DFT results

[r²SCAN] SrSc2Ni3 [P4/mmm, tetragonal]: Sr 4d projected DOS at the Fermi level (states/eV per Sr atom) = 0.64, Sc 3d projected DOS at the Fermi level (states/eV per Sc atom) = 0.61, Ni 3d projected DOS at the Fermi level (states/eV per Ni atom) = 0.39
[r²SCAN] HfTiP [Pnma, orthorhombic]: ωp = 2.87 eV, root-mean-square Fermi velocity = 2.60 ×10⁵ m/s, ρλ = 17.1 ×10⁻¹⁶ Ω m², min. plasma freq. = 2.31 eV, Drude plasma energy (maximum over directions) = 3.12 eV, ρ × λ (best axis) = 14.2 ×10⁻¹⁶ Ω m²
[r²SCAN] YZn2Sn2 [Cmcm, orthorhombic]: CIELAB lightness L* = 83, colour parameter a* = 0.00, CIELAB b* (+ yellow, − blue) = -3, C* value in CIELAB color space = 3
[r²SCAN] Sn(PO4)(OH) [P-1, triclinic], 119Sn Mössbauer spectrum: ⟨δ⟩ relative to CaSnO3 or SnO2 = -0.18 mm/s